Q: What does r²SCAN give for Y3Rh2Ag intermetallic (P4/mmm) (+1.5% (001) biaxial strain)?
A: The volume per atom is 21 Å^3/atom.

Q: What does HSE06 give for LaAuSn intermetallic (P6_3mc) (+1% (0001) biaxial strain)?
A: The volume per atom is 26 Å^3/atom.